Calculated properties

otherwise clean Si(001)-2×1, with one Ge atom in the nearest like top site that isn't bonded to the site, reaction Cl* + H* → HCl(g) (recombinative desorption) at the two atoms of one dimer (Si-Cl and Si-H), 2.36 nm² cell
functional: HSE06-D3(BJ)//r2SCAN+rVV10
remark: r2SCAN+rVV10 missed its lab check on barriers; a lower path may exist; no saddle was found
forward reaction barrier, E_a,fwd: 2.83 eV

clean (100)-oriented TiN surface, reaction Mo(PhEt)2 → Mo(PhEt)* + PhEt* (Mo(PhEt)2 = bis(ethylbenzene)molybdenum) at a full inhibitor layer of bis(dimethylamino)dimethylsilane (bound by SiMe2(NMe2)2 → SiC4H12N* + C2H6N*; 1.1 per nm²), 1.78 nm² cell
functional: rev-vdW-DF2//r2SCAN+rVV10
remark: not checked against measurements; from a constrained structure, not a true saddle
activation energy E_a referenced to the adsorbed state: 4.69 eV

Cl-covered Ge(001)-2×1, reaction SiCl2(g) + Cl* → SiCl3* (insertion in a surface bond) at a surface Ge atom, 2.56 nm² cell
functional: ωB97M-V//r2SCAN+rVV10
remark: not checked against measurements
E_a (relative to the adsorbed state): 0.24 eV
apparent activation energy (TS relative to the separated reactants): -0.07 eV
reverse reaction barrier: 2.03 eV
overall energy barrier (largest rise from any state to a later one): 0.24 eV

amorphous Si3N4 with 4.3 NH2 and 4.3 NH per nm², reaction Mo(C6H6)2 → Mo(C6H6)* + C6H6 at a full inhibitor layer of acetic acid (bound by AcOH + NH2* → C2H3O2* + NH3; 4.3 per nm²), 1.16 nm² cell
functional: HSE06-D3(BJ)//r2SCAN+rVV10
remark: not checked against measurements; from a constrained structure, not a true saddle; its edge-sharing tetrahedra may be unusually reactive; one patch of a glass that a learned potential made; the slab has a lower form; the true top may be higher
activation energy E_a referenced to the adsorbed state: 1.30 eV